Calculated properties

| crystal | space group | functional | result |
|---|---|---|---|
| rhombohedral PdIr3La8Te4 | R-3m | r²SCAN+rVV10 | mean Bader effective charge QB of La 1.51 e; mean Bader effective charge QB of Ir -1.87 e; mean Bader effective charge QB of Pd -1.47 e; mean Bader effective charge QB of Te -1.26 e |
| rhombohedral NpIn2RbI6 | R3 | r²SCAN+U | mean Bader effective charge QB of Rb 0.85 e; mean Bader effective charge QB of In 0.66 e; mean Bader effective charge QB of Np 1.85 e; mean Bader effective charge QB of I -0.67 e |
| triclinic CrNa4O4 | P-1 | r²SCAN+U | mean Bader effective charge QB of Na 0.86 e; mean Bader effective charge QB of Cr 1.91 e; mean Bader effective charge QB of O -1.34 e |
| Pb8Ti8O23 | Pm | r²SCAN+U | mean Bader effective charge QB of Pb 1.37 e; mean Bader effective charge QB of Ti 2.25 e; mean Bader effective charge QB of O -1.26 e |
| monoclinic VBaCsTe4 | P21/m | r²SCAN+rVV10 | mean Bader effective charge QB of Cs 0.79 e; mean Bader effective charge QB of Ba 1.41 e; mean Bader effective charge QB of V 1.15 e; mean Bader effective charge QB of Te -0.84 e |
| CaCo2PtSi2 | Imma | r2SCAN | mean Bader effective charge QB of Ca 1.40 e; mean Bader effective charge QB of Co -0.46 e; mean Bader effective charge QB of Pt -1.33 e; mean Bader effective charge QB of Si 0.43 e |
| trigonal In4Li5 | P-3m1 | r2SCAN | mean Bader effective charge QB of Li 0.86 e; mean Bader effective charge QB of In -1.07 e |
| rhombohedral Nb6LaK2Cl18 | R-3 | r2SCAN | mean Bader effective charge QB of K 0.91 e; mean Bader effective charge QB of La 2.15 e; mean Bader effective charge QB of Nb 1.33 e; mean Bader effective charge QB of Cl -0.66 e |
| orthorhombic Nb2Ta3B6 | Cmmm | r2SCAN | mean Bader effective charge QB of Ta 1.27 e; mean Bader effective charge QB of Nb 1.10 e; mean Bader effective charge QB of B -1.00 e |
| hexagonal Sn2Ni4CaSr | P-6m2 | r2SCAN | mean Bader effective charge QB of Sr 1.37 e; mean Bader effective charge QB of Ca 1.40 e; mean Bader effective charge QB of Ni -0.57 e; mean Bader effective charge QB of Sn -0.25 e |
| cubic Zr6FeCl15 | Im-3m | r²SCAN+rVV10 | mean Bader effective charge QB of Fe -2.05 e; mean Bader effective charge QB of Zr 2.02 e; mean Bader effective charge QB of Cl -0.67 e |
| tetragonal AlZnTiHf | P4mm | r2SCAN | mean Bader effective charge QB of Hf 0.75 e; mean Bader effective charge QB of Ti 0.94 e; mean Bader effective charge QB of Zn -0.96 e; mean Bader effective charge QB of Al -0.73 e |
| orthorhombic Cu3YPb2Ba2O8 | P2221 | r²SCAN+U | mean Bader effective charge QB of Ba 1.56 e; mean Bader effective charge QB of Pb 1.17 e; mean Bader effective charge QB of Y 2.24 e; mean Bader effective charge QB of Cu 0.89 e; mean Bader effective charge QB of O -1.30 e |
| orthorhombic Rh2Mg5La | Immm | r2SCAN | mean Bader effective charge QB of La 1.39 e; mean Bader effective charge QB of Mg 1.24 e; mean Bader effective charge QB of Rh -3.79 e |
| cubic Ti2CoS4 | Fd-3m | r2SCAN | mean Bader effective charge QB of Co 0.89 e; mean Bader effective charge QB of Ti 1.74 e; mean Bader effective charge QB of S -1.09 e |
| rhombohedral Pa3ThO8 | R-3m | r2SCAN | mean Bader effective charge QB of Th 2.74 e; mean Bader effective charge QB of Pa 2.70 e; mean Bader effective charge QB of O -1.36 e |
| tetragonal InPd12Mg3 | P4/mmm | r2SCAN | mean Bader effective charge QB of Mg 1.62 e; mean Bader effective charge QB of Pd -0.48 e; mean Bader effective charge QB of In 0.85 e |
| monoclinic HoTl3Sb2Se6 | C2/m | r²SCAN+rVV10 | mean Bader effective charge QB of Tl 0.55 e; mean Bader effective charge QB of Ho 1.86 e; mean Bader effective charge QB of Sb 1.05 e; mean Bader effective charge QB of Se -0.94 e |
| Ta3MoS8 | Cm | r²SCAN+rVV10 | mean Bader effective charge QB of Ta 1.87 e; mean Bader effective charge QB of Mo 1.31 e; mean Bader effective charge QB of S -0.86 e |
| double perovskite ReCaSr2O6 | - | r2SCAN | mean Bader effective charge QB of Sr 1.63 e; mean Bader effective charge QB of Ca 1.56 e; mean Bader effective charge QB of Re 2.85 e; mean Bader effective charge QB of O -1.28 e |
| monoclinic Ga3Co4Sc2 | C2/m | r2SCAN | mean Bader effective charge QB of Sc 1.46 e; mean Bader effective charge QB of Co -0.56 e; mean Bader effective charge QB of Ga -0.22 e |
| orthorhombic ScSrAsO | Pmc21 | r2SCAN | mean Bader effective charge QB of Sr 1.51 e; mean Bader effective charge QB of Sc 1.82 e; mean Bader effective charge QB of As -1.88 e; mean Bader effective charge QB of O -1.45 e |
| cubic AgCo4Hf | F-43m | r2SCAN | mean Bader effective charge QB of Hf 1.63 e; mean Bader effective charge QB of Co -0.31 e; mean Bader effective charge QB of Ag -0.39 e |
| Sr2ZrPd3As4 | P-4m2 | r2SCAN | mean Bader effective charge QB of Sr 1.43 e; mean Bader effective charge QB of Zr 1.58 e; mean Bader effective charge QB of Pd -0.53 e; mean Bader effective charge QB of As -0.71 e |